Calculated properties

formula, case, functional, remark, q_Bader of that O [e]
interstitial O in amorphous InGaZnO4 of low density (5.53 g/cm³), "charge -1, with O bonded to Zn at 1.93 Å, Zn at 1.94 Å, In at 2.24 Å", r²SCAN, a learned potential made the glass, -1.05